DFT results

PBEsol gives LiCu2VS4 (P-42m, tetragonal) a volume of 19.9 Å³ per atom.

r²SCAN predicts that Na2CaHfO4 (C2, monoclinic) has a volume of 12.7 Å³ per atom.

r2SCAN+rVV10 predicts that MgAgAs-type LuPtSb has a volume of 22.5 Å³ per atom.

r²SCAN gives PdCu2Al6 (P-62m, hexagonal) a volume of 14.6 Å³ per atom.

r²SCAN predicts that SrCu2Be3 (P6/mmm, hexagonal) has a volume of 14.2 Å³ per atom.

r²SCAN gives ZrOsTe (F-43m) a volume of 21.1 Å³ per atom.

r²SCAN gives MgZn12 (I4/mmm, tetragonal) a volume of 15.0 Å³ per atom.

r²SCAN predicts that LuIr2BeSi (I4mm, tetragonal) has a volume of 15.2 Å³ per atom.

r2SCAN+rVV10 predicts that SnGeTeI2 (P3m1, trigonal) has a volume of 34.4 Å³ per atom.

r²SCAN predicts that IrZn (Pm-3m, cubic) has a volume of 13.5 Å³ per atom.

r²SCAN gives Al3PS6 (R-3) a volume of 18.1 Å³ per atom.

r²SCAN predicts that ordered SrIn2.5Al0.5 (P4/mmm, tetragonal) has a volume of 27.2 Å³ per atom.